A hafnium atom occupying a vanadium lattice site (next to 2 Ti, 3 V and 9 W) in trigonal Ti-V-W compound Ti₂V₅W₅ in P3m1, #156 (1 in 15) was studied in r²SCAN, where its substitution energy E_sub equals 0.54 eV.

Within r²SCAN, a calcium atom occupying a strontium lattice site (site 2 of 2) in trigonal strontium iron cobalt oxide (Sr₃Fe₂CoO₉) in P-3m1, #164 (1 in 9) is found to have a substitution energy E_sub of 0.18 eV.

Within PBEsol, Ag substituting for Au in LaAuZn2Ge in I4mm (1 in 5) is found to have a substitution energy E_sub of 0.79 eV.

Within r²SCAN+rVV10, Sn substituting for P (site 8 of 8) in MnP4 in Cc (1 in 32) is found to have a substitution energy E_sub of 2.44 eV.

Sb substituting for S (site 2 of 2) in CsScS2 in R3m (1 in 14) was studied in HSE06 (remark: doubtful: it includes the strain energy of another functional's geometry), where its substitution energy E_sub equals 3.91 eV.

Within r²SCAN, a tungsten atom occupying a nickel lattice site in trigonal Ni-In compound Ni₂In₃ in P-3m1, #164 (1 in 12) (remark: doubtful) is found to have a substitution energy E_sub of 2.91 eV.

Within SevenNet-0 (machine-learned potential), a nitrogen atom occupying an oxygen lattice site in matlockite-type europium oxychloride (1 in 8) is found to have a substitution energy E_sub of 4.60 eV.

Within PBEsol, Se substituting for P (site 3 of 3) in Ga8P7As in Fmm2 (1 in 14) (remark: doubtful) is found to have a substitution energy E_sub of 0.64 eV.

Within HSE06, a platinum atom occupying an aluminum lattice site (site 4 of 4) in kyanite (Al₂SiO₅) (1 in 8) is found to have a substitution energy E_sub of 8.49 eV.

A gallium atom occupying a tin lattice site in monoclinic ordered Sn₀.₅Ge₀.₅SSe in P2₁/m, #11 (1 in 4) was studied in r²SCAN+rVV10, where its substitution energy E_sub equals 0.41 eV.

A cesium atom occupying a rubidium lattice site (next to 4 Au and 2 Br) in tetragonal rubidium gold bromide (Rb₃AuBr₂) in I4/mmm, #139 (1 in 15) was studied in HSE06 (remark: doubtful: it includes the strain energy of another functional's geometry), where its substitution energy E_sub equals -0.06 eV.

Substitutional bismuth (site 2 of 4) in orthorhombic Te (tellurium) in P2₁2₁2₁, #19 (1 in 32) was studied in optPBE-vdW (remark: doubtful: it includes the strain energy of another functional's geometry), where its substitution energy E_sub equals 0.24 eV.

A manganese atom occupying a copper lattice site in trigonal Pt-Cu compound Pt₇Cu₂ in P-31m, #162 (1 in 6) was studied in MACE-MPA-0 (machine-learned potential), where its substitution energy E_sub equals -1.06 eV.

Within r²SCAN, a scandium atom occupying a titanium lattice site in L12 TiRh₃ (1 in 8) is found to have a substitution energy E_sub of 0.18 eV.

Within r²SCAN, substitutional arsenic in Pd (palladium) (1 in 27) is found to have a substitution energy E_sub of -1.19 eV.

Within PET-MAD-S 1.6 (machine-learned potential), an iodine atom occupying a selenium lattice site (site 2 of 4) in monoclinic tantalum ruthenium selenide (Ta₃RuSe₈) in Cm, #8 (1 in 16) (remark: doubtful: it includes the strain energy of another functional's geometry) is found to have a substitution energy E_sub of 0.44 eV.

Within PBEsol, Cd substituting for Zn (site 1 of 2) in MgZn4O5 in Immm (1 in 20) is found to have a substitution energy E_sub of 1.12 eV.

N substituting for O in CaZrTeO6 in P312 (1 in 18) was studied in HSE06, where its substitution energy E_sub equals 5.06 eV.

Within rev-vdW-DF2, a hafnium atom occupying a zirconium lattice site (13-fold site) in tetragonal zirconium tin oxide (Zr₆Sn₂O) in P4/mnc, #128 (1 in 24) (remark: doubtful: it includes the strain energy of another functional's geometry) is found to have a substitution energy E_sub of 0.29 eV.

Within rev-vdW-DF2, a copper atom occupying a nickel lattice site (14-fold site) in tetragonal Sc-Ni-Al compound ScNi₅Al₄ in P4/mmm, #123 (1 in 20) (remark: doubtful: it includes the strain energy of another functional's geometry) is found to have a substitution energy E_sub of 0.86 eV.

A germanium atom occupying an aluminum lattice site (site 3 of 3) in orthorhombic Ba-Ag-Al-Sn compound Ba₂Ag₃Al₄Sn in C222, #21 (1 in 12) was studied in PBEsol (remark: doubtful), where its substitution energy E_sub equals -0.31 eV.

A lanthanum atom occupying a zirconium lattice site in tetragonal Zr₂Si (dizirconium silicide) in I4/mcm, #140 (1 in 16) was studied in vdW-DF3-opt2 (remark: doubtful: it includes the strain energy of another functional's geometry), where its substitution energy E_sub equals 1.61 eV.

A copper atom occupying a tin lattice site in rhombohedral lead tin sulfide (PbSnS₂) in R-3m, #166 (1 in 8) was studied in HSE06, where its substitution energy E_sub equals 0.57 eV.

A lead atom occupying an indium lattice site (site 2 of 7) in trigonal ordered In₀.₈₇₅Ga₀.₁₂₅Se₀.₇₅S₀.₂₅ in P3m1, #156 (1 in 21) was studied in HSE06+D3(BJ) (remark: doubtful: it includes the strain energy of another functional's geometry), where its substitution energy E_sub equals 1.65 eV.

Within OFR2, a calcium atom occupying a strontium lattice site (5-fold site) in hexagonal Sr-In-Ga compound Sr₅InGa₅ in P-6m2, #187 (1 in 15) (remark: doubtful: it includes the strain energy of another functional's geometry) is found to have a substitution energy E_sub of -0.14 eV.

A cobalt atom occupying an iridium lattice site in orthorhombic IrB (iridium monoboride) in Cmcm, #63 (1 in 16) was studied in PET-OMat-S (machine-learned potential), where its substitution energy E_sub equals 0.55 eV.

Within PET-OMAD-S (machine-learned potential), a lead atom occupying an aluminum lattice site (site 2 of 3) in trigonal ordered Ga₀.₂₅Al₀.₇₅As in P3m1, #156 (1 in 12) is found to have a substitution energy E_sub of 1.70 eV.

A lead atom occupying a tin lattice site in tetragonal magnesium copper tin selenide (MgCu₂SnSe₄) in I-4, #82 (1 in 4) was studied in MACE-MPA-0 (machine-learned potential), where its substitution energy E_sub equals 0.63 eV.

Within BEEF-vdW, Sb substituting for Te (site 2 of 3) in Hf2STe3 in Pm (1 in 12) is found to have a substitution energy E_sub of 1.45 eV.

Within PBEsol, an yttrium atom occupying a lanthanum lattice site in orthorhombic calcium lanthanum iron oxide (CaLaFe₂O₆) in Pmn2₁, #31 (1 in 4) (remark: doubtful) is found to have a substitution energy E_sub of 0.22 eV.

Mg substituting for Ag in AgGaTe2 in P-4m2 (1 in 8) was studied in r²SCAN+SOC (remark: doubtful: it includes the strain energy of another functional's geometry), where its substitution energy E_sub equals -1.04 eV.

Within MACE-MPA-0 (machine-learned potential), a bismuth atom occupying a niobium lattice site in trigonal C5 Nb1 Si4 in P3m1, #156 (1 in 7) is found to have a substitution energy E_sub of 3.17 eV.